- 4H-SiC (P63mc) doped with selenium to 1.3×10²¹ cm⁻³ (2.78% of the carbon sites), periodic array of neutral dopants, site beside 4 Si (hexagonal), at the undoped r2SCAN lattice, site symmetry m, no spin-orbit coupling: r2SCAN (remark: not checked against measurements; another form is close in energy, and other methods may prefer it) VBM shift upon doping, with host-core alignment 0.002 eV, spectral weight PKm(k) of the valence band edge state 91 %, Se contribution to the valence band maximum 7.1 %
- AlP (F-43m) with 6.25% of the Al atoms replaced by Si (1.5×10²¹ cm⁻³), periodic array of neutral dopants, at the undoped r2SCAN lattice, no spin-orbit coupling: HSE06 on r2SCAN geometries (remark: not checked against measurements) VBM shift upon doping, with host-core alignment -0.063 eV, spectral weight PKm(k) of the valence band edge state 98 %, Si contribution to the valence band maximum 0.7 %, shift of the conduction band minimum on doping, referenced to the host atomic cores -0.136 eV, spectral weight retained by the conduction band edge 98 %, Si contribution to the conduction band minimum 6.0 %
- GaSb (F-43m) with 6.25% of the Sb atoms replaced by C (1.1×10²¹ cm⁻³), periodic array of neutral dopants, at the undoped r2SCAN+rVV10 lattice, no spin-orbit coupling: HSE06 on r2SCAN geometries (remark: not checked against measurements) VBM shift upon doping, with host-core alignment 0.044 eV, spectral weight PKm(k) of the valence band edge state 91 %, C contribution to the valence band maximum 2.1 %, shift of the conduction band minimum on doping, referenced to the host atomic cores -0.445 eV, spectral weight retained by the conduction band edge 81 %, C contribution to the conduction band minimum 5.0 %
- GaAs (F-43m) with B on 3.12% of the Ga sites (6.9×10²⁰ cm⁻³), periodic array of neutral dopants, at the undoped r2SCAN lattice, no spin-orbit coupling: TASK on r2SCAN geometries (remark: not checked against measurements) VBM shift upon doping, with host-core alignment 0.006 eV, spectral weight PKm(k) of the valence band edge state 98 %, B contribution to the valence band maximum 0.4 %, shift of the conduction band minimum on doping, referenced to the host atomic cores -0.150 eV, spectral weight retained by the conduction band edge 82 %, B contribution to the conduction band minimum 4.3 %
- In:CdS in the wurtzite (P6₃mc) phase at [In] = 1.2×10²¹ cm⁻³ (6.25% of the Cd sites), periodic array of neutral dopants, at the undoped r2SCAN+rVV10 lattice, no spin-orbit coupling: LAK on r2SCAN geometries (remark: not checked against measurements) VBM shift upon doping, with host-core alignment -0.047 eV, spectral weight PKm(k) of the valence band edge state 91 %, In contribution to the valence band maximum 0.2 %, shift of the conduction band minimum on doping, referenced to the host atomic cores -0.213 eV, spectral weight retained by the conduction band edge 91 %, In contribution to the conduction band minimum 14 %
- Al_Ga-substituted α-Ga2O3 (R-3c) at an Al fraction of 1.56% on the Ga site, 6.5×10²⁰ cm⁻³, periodic array of neutral dopants, at the undoped r2SCAN lattice, no spin-orbit coupling: r2SCAN (remark: not checked against measurements) VBM shift upon doping, with host-core alignment 0.004 eV, spectral weight PKm(k) of the valence band edge state 99 %, Al contribution to the valence band maximum 0.0 %, shift of the conduction band minimum on doping, referenced to the host atomic cores 0.019 eV, spectral weight retained by the conduction band edge 100 %, Al contribution to the conduction band minimum 0.3 %
- O-substituted GaP (F-43m, 3.12% O occupancy on the P site, 7.7×10²⁰ cm⁻³), periodic array of neutral dopants, at the undoped r2SCAN lattice, no spin-orbit coupling: r2SCAN (remark: not checked against measurements) VBM shift upon doping, with host-core alignment -0.075 eV, spectral weight PKm(k) of the valence band edge state 94 %, O contribution to the valence band maximum 1.1 %, shift of the conduction band minimum on doping, referenced to the host atomic cores 0.052 eV, spectral weight retained by the conduction band edge 93 %, O contribution to the conduction band minimum 0.1 %
- P-3m1 HfS2 doped with 3.1×10^20 cm^-3 Nb on Hf sites (2.08% substitution), bulk layered crystal, periodic array of neutral dopants, at the undoped r2SCAN+rVV10 lattice, site symmetry 2/m, no spin-orbit coupling: TASK on r2SCAN+rVV10 geometries (remark: not checked against measurements; another form is close in energy, and other methods may prefer it) VBM shift upon doping, with host-core alignment -0.002 eV, spectral weight PKm(k) of the valence band edge state 100 %, Nb contribution to the valence band maximum 0.0 %, Ev(minority spin) − Ev(majority spin) 0.000 eV, shift of the conduction band minimum on doping, referenced to the host atomic cores 0.002 eV, spectral weight retained by the conduction band edge 67 %